When the (112̄0) surface of Ta₂CAl in R3̄m (d_slab = 9.2 Å) is calculated with PET-OMat-S (machine-learned potential), the surface formation energy is 2.4 J/m2.

We ran PBE+D3(BJ) on Sb₂Se₂Te in R3̄m (remark: doubtful: the gap is so narrow that the bands may be crossed or inverted) and found that its calculated minimum vertical band gap is 0.136 eV.

We ran HSE06@PBE on the (010) surface of Ga3AlAs2P2 in Cm (3.9 Å film) and found that its conduction band minimum below the vacuum level is 3.4 eV.

We ran LDA on a neutral bismuth-on-tellurium antisite (site 3 of 4) in kochkarite (PbBi₄Te₇) (relative to the pure elements, supercell of 36 atoms) (remark: doubtful: it includes the strain energy of another functional's geometry) and found that its energy of formation is 0.8 eV.

When a sheet of Pb₂SeS is calculated with HSE (remark: doubtful), the conduction band minimum below the vacuum level is 4.5 eV.

When the (112̄0) surface of PdAu in R3̄m (d_slab = 7.2 Å) is calculated with GGA-PBE, the work function φ is 4.9 eV.

We ran GGA-PBEsol on gallium incorporated on the silicon sublattice in Hf₂SnSiO₈ in I4̄m2 (1/4 substitution) (remark: doubtful: the moment doesn't fit the electron count, so bands are partly filled on this k-mesh) and found that its M_tot per cell is 0.889 Bohr magnetons and its maximum local spin moment is 0.074 Bohr magnetons.

We ran r²SCAN on the (001) surface of PbF₂ in P4₁2₁2 (d_slab = 8.0 Å) and found that its mean nearest-neighbour distance is 2.256 Å, its extent of the slab's atomic coordinates along the surface normal is 6.495 Å and its minimum interatomic distance is 2.242 Å.

When WGeSi in Amm2 is calculated with MACE-MPA-0 (machine-learned potential), the shear modulus (VRH average) is 159.8 GPa and the Young's modulus E in the Hill approximation is 389.4 GPa.

We ran LDA on a neutral selenium-on-molybdenum antisite in WMoS₃Se in P3m1 (relative to the pure elements, supercell of 24 atoms) (remark: doubtful: it includes the strain energy of another functional's geometry) and found that its energy of formation is 5.8 eV.

We ran GGA-PBE on the (101̄0) surface of LiC₆ in P6/mmm (d_slab = 3.7 Å) and found that its work function φ is 6.2 eV.

We ran GGA-PBEsol on Ti₂HfCN₂ in P3m1 (+2.4% biaxial strain in the (0001) plane) and found that its unit-cell parameter a is 3.156 Å and its unit-cell edge length c is 7.373 Å.

When neutral nitrogen at an interstitial site in hexagonal close-packed Pd (cell size N_atoms = 36) is calculated with GGA-PBEsol (remark: doubtful), the N(E) within ~0.4 eV of EF is 1.487 states/eV per atom.

When the (010) surface of Ge₂BiSbTe₅ in Cm (d_slab = 9.1 Å) is calculated with GGA-PBEsol, the conduction band minimum below the vacuum level is 4.4 eV.

We ran PET-OMAD-S+D3(BJ) (machine-learned potential) on Sn₄S₅Se₃ in Pm and found that its ΔHf is -0.5 eV atom⁻¹.

When TiAl₂GaO₆ in R3 is calculated with optB88-vdW, the net spin moment is 0.1 μB per atom.

We ran GGA-PBE on neutral hydrogen at an interstitial site in TiNbAl₆ in C2/m (relative to the pure elements, supercell of 24 atoms) (remark: doubtful: it includes the strain energy of another functional's geometry) and found that its energy of formation is 0.4 eV.

We ran GGA-PBE on the (001) surface of α-cristobalite-like CO2 in P41212 (7.1 Å film) and found that its conduction band minimum below the vacuum level is 3.7 eV.

We ran r²SCAN on a neutral potassium vacancy in K₂SnO₃ in Pnma (cell size N_atoms = 24) and found that its M_tot per cell is 1 Bohr magnetons and its maximum local spin moment is 0.291 Bohr magnetons.

When Hf₄Tl₃ in P6/mmm is calculated with PET-OMat-S (machine-learned potential), the atomic volume is 23 Å3/atom.

When the (111) surface of L12 LuGa₃ (d_slab = 7.2 Å) is calculated with r²SCAN, the mean nearest-neighbour distance is 2.859 Å, the extent of the slab's atomic coordinates along the surface normal is 5.065 Å and the minimum interatomic distance is 2.804 Å.

We ran HSE on the (110) surface of Hg₂SeTe in Pmc2₁ (d_slab = 7.7 Å) and found that its ionization energy is 5.5 eV.

We ran r²SCAN on Ru2IrNiSi8 in P2/m and found that its unit-cell parameter a is 6.820 Å, its cell parameter along the b axis is 3.913 Å, its unit-cell edge length c is 6.908 Å, its crystal density is 6.471 g/cm^3, its mean nearest-neighbour distance is 2.374 Å and its lattice angle β of the conventional cell is 109.4 deg.

When the (11-20) surface of Mg3ZnO4 in R-3m (7.5 Å film) is calculated with HSEsol, the calculated energy gap is 2.8 eV.